Computed values

PBEsol run on ilmenite NaSbO3 finished: a = 5.335 Å, unit-cell edge length c = 16.02 Å, calculated density = 4.863 g/cm^3, average nearest-neighbor distance ⟨d_NN⟩ = 2.063 Å, distance from antimony to the closest atom in its first coordination shell = 1.999 Å, maximum first-shell Sb–neighbour separation r_max = 2.028 Å [observed: a = 5.301, c = 15.932 Å (brizziite), density = 4.95 g/cm³ (brizziite, calculated from X-ray cell)]
PET-OMat-S (machine-learned potential) run on Sn2Si4C5Ge (space group P3m1), under biaxial strain of +1.5% in the (0001) plane finished: total energy per atom referenced to zero strain = 5.518 meV atom⁻¹, half-trace of the in-plane stress tensor (compression negative) = 4.151 GPa
r²SCAN run on NiSiAs (space group F-43m) finished: DOS near E_F (about ±0.2 eV) = 0.526 states/eV per atom, mean carrier speed at the Fermi energy = 6.266 10⁵ m/s
AM05 run on Sc (space group Im-3m) finished: B_0 = 58 GPa [observed: Sc (P63/mmc): bulk modulus = 54.6 GPa (298 K)]